Calculated properties

| compound | symmetry | case | functional | remark | result |
|---|---|---|---|---|---|
| monoclinic HfO2 | P21/c | Y on Hf's site next to Zr on Hf's site, charge +1, spin 1, about C1 symmetry, nucleus: O with 3 Hf at 2.06 to 2.16 Å, 2.6 Å from the atom with the most spin | DD-PBE0 on HSE06 geometries | - | isotropic ¹⁷O hyperfine coupling a -7.91 MHz; axial ¹⁷O hyperfine coupling b (A∥ = a + 2b) -8.31 MHz; quadrupole coupling eQVzz/h of ¹⁷O -1.45 MHz; net spin on the atom (in its Voronoi cell) 0.098 electrons |
| thermal ALD of CuAl2 on Al/Cu-terminated θ-CuAl2(101) from Cu(P(CH3)3)(acac), then Al(CH3)2Cl, then H2 | - | doses: 10 Pa for 2 s then 100 Pa for 10 s then 100 Pa for 10 s, with 5 s purges, acac: acetylacetonate | a mean-field microkinetic model on rev-vdW-DF2 (worse than guessing on published processes) | this model missed its lab check; growth from the precursor alone may be false; the precursor already loosens a ligand as it lands; the model has no sink for the precursor's carbon, so any that stays limits growth; saturation is unsure, as dense layers rebuild the surface; no growth of CuAl2, with solid Al2O3 favoured; that may be false, as this functional puts deposition too far uphill; not yet steady | net Al growth per cycle (100 °C) 0.00 atoms/nm²; net Cu growth per cycle (100 °C) 0.0088 atoms/nm² |